{"compound": "CaIrCoSi2", "space_group": "I-4m2", "method": "PET-OMat-S (machine-learned potential)", "stiffness matrix element C44 [GPa]": 81.27, "νH": 0.236, "longitudinal wave velocity of the polycrystalline aggregate [km/s]": 5.716, "transverse acoustic velocity vT in polycrystalline form [km/s]": 3.361, "Debye temperature from elastic constants [K]": 439.5}
{"compound": "Ba2KOSb", "space_group": "P4/mmm, tetragonal", "method": "MACE-MPA-0+D3(BJ) (machine-learned potential)", "stiffness matrix element C44 [GPa]": 23.48, "νH": 0.255, "longitudinal wave velocity of the polycrystalline aggregate [km/s]": 4.022, "transverse acoustic velocity vT in polycrystalline form [km/s]": 2.307, "Debye temperature from elastic constants [K]": 244.5}
{"compound": "C4Mo2SiTi", "space_group": "P3m1, trigonal", "method": "HSE06", "stiffness matrix element C44 [GPa]": 85.67, "νH": 0.340, "longitudinal wave velocity of the polycrystalline aggregate [km/s]": 7.555, "transverse acoustic velocity vT in polycrystalline form [km/s]": 3.723, "Debye temperature from elastic constants [K]": 544.5}
{"compound": "Ag2Cu2S4Ti", "space_group": "I-42m, tetragonal", "method": "PET-MAD-S 1.6 (machine-learned potential)", "stiffness matrix element C44 [GPa]": 13.58, "νH": 0.351, "longitudinal wave velocity of the polycrystalline aggregate [km/s]": 4.325, "transverse acoustic velocity vT in polycrystalline form [km/s]": 2.072, "Debye temperature from elastic constants [K]": 255.9}
{"compound": "Ni2PtW", "space_group": "I-4m2, tetragonal", "method": "MACE-MPA-0 (machine-learned potential)", "stiffness matrix element C44 [GPa]": 134.7, "νH": 0.334, "longitudinal wave velocity of the polycrystalline aggregate [km/s]": 5.142, "transverse acoustic velocity vT in polycrystalline form [km/s]": 2.568, "Debye temperature from elastic constants [K]": 362.3}
{"compound": "CuMgSi2Sr", "space_group": "I-4m2, tetragonal", "method": "PET-OMat-S (machine-learned potential)", "stiffness matrix element C44 [GPa]": 53.00, "νH": 0.210, "longitudinal wave velocity of the polycrystalline aggregate [km/s]": 5.676, "transverse acoustic velocity vT in polycrystalline form [km/s]": 3.439, "Debye temperature from elastic constants [K]": 418.2}
{"compound": "AgRhTi4", "space_group": "P4/mmm, tetragonal", "method": "MACE-MPA-0 (machine-learned potential)", "stiffness matrix element C44 [GPa]": 86.76, "νH": 0.323, "longitudinal wave velocity of the polycrystalline aggregate [km/s]": 5.646, "transverse acoustic velocity vT in polycrystalline form [km/s]": 2.887, "Debye temperature from elastic constants [K]": 379.4}
{"compound": "ordered LaTlS0.5Se1.5", "space_group": "P3m1, trigonal", "method": "PET-OMAD-S (machine-learned potential)", "stiffness matrix element C44 [GPa]": 18.92, "νH": 0.395, "longitudinal wave velocity of the polycrystalline aggregate [km/s]": 2.741, "transverse acoustic velocity vT in polycrystalline form [km/s]": 1.144, "Debye temperature from elastic constants [K]": 124.0}
{"compound": "Ir4GeSi", "space_group": "P4/mmm", "method": "MACE-MPA-0 (machine-learned potential)", "stiffness matrix element C44 [GPa]": 53.08, "νH": 0.348, "longitudinal wave velocity of the polycrystalline aggregate [km/s]": 4.695, "transverse acoustic velocity vT in polycrystalline form [km/s]": 2.266, "Debye temperature from elastic constants [K]": 303.4}
{"compound": "AsLiSr", "space_group": "P6_3/mmc, hexagonal", "method": "PET-OMat-S (machine-learned potential)", "stiffness matrix element C44 [GPa]": 33.11, "νH": 0.181, "longitudinal wave velocity of the polycrystalline aggregate [km/s]": 4.580, "transverse acoustic velocity vT in polycrystalline form [km/s]": 2.858, "Debye temperature from elastic constants [K]": 324.9}
{"compound": "Li2RbSb", "space_group": "R-3m, rhombohedral", "method": "PET-MAD-S 1.6 (machine-learned potential)", "stiffness matrix element C44 [GPa]": 4.71, "νH": 0.200}
{"compound": "ordered TiNiGe0.5Si0.5", "space_group": "R3m, rhombohedral", "method": "PET-OMat-S (machine-learned potential)", "stiffness matrix element C44 [GPa]": 83.82, "νH": 0.259, "longitudinal wave velocity of the polycrystalline aggregate [km/s]": 6.705, "transverse acoustic velocity vT in polycrystalline form [km/s]": 3.822, "Debye temperature from elastic constants [K]": 515.2}
{"compound": "CsCaCO3F", "space_group": "P-6m2", "method": "SevenNet-l3i5 (machine-learned potential)", "stiffness matrix element C44 [GPa]": 18.06, "νH": 0.327, "longitudinal wave velocity of the polycrystalline aggregate [km/s]": 4.602, "transverse acoustic velocity vT in polycrystalline form [km/s]": 2.335, "Debye temperature from elastic constants [K]": 304.8}
{"compound": "ordered Hg0.2Cd0.8S0.4Se0.6", "space_group": "R3m, rhombohedral", "method": "PET-OMat-S (machine-learned potential)", "stiffness matrix element C44 [GPa]": 13.24, "νH": 0.351, "longitudinal wave velocity of the polycrystalline aggregate [km/s]": 3.483, "transverse acoustic velocity vT in polycrystalline form [km/s]": 1.668, "Debye temperature from elastic constants [K]": 182.7}
{"compound": "Co2Ga3Ni", "space_group": "P4/mmm, tetragonal", "method": "PET-OMat-S (machine-learned potential)", "stiffness matrix element C44 [GPa]": 93.88, "νH": 0.351, "longitudinal wave velocity of the polycrystalline aggregate [km/s]": 5.173, "transverse acoustic velocity vT in polycrystalline form [km/s]": 2.481, "Debye temperature from elastic constants [K]": 361.6}
{"compound": "LuAgO", "space_group": "P4/nmm", "method": "SevenNet-l3i5 (machine-learned potential)", "stiffness matrix element C44 [GPa]": 12.79, "νH": 0.405, "longitudinal wave velocity of the polycrystalline aggregate [km/s]": 3.388, "transverse acoustic velocity vT in polycrystalline form [km/s]": 1.352, "Debye temperature from elastic constants [K]": 174.4}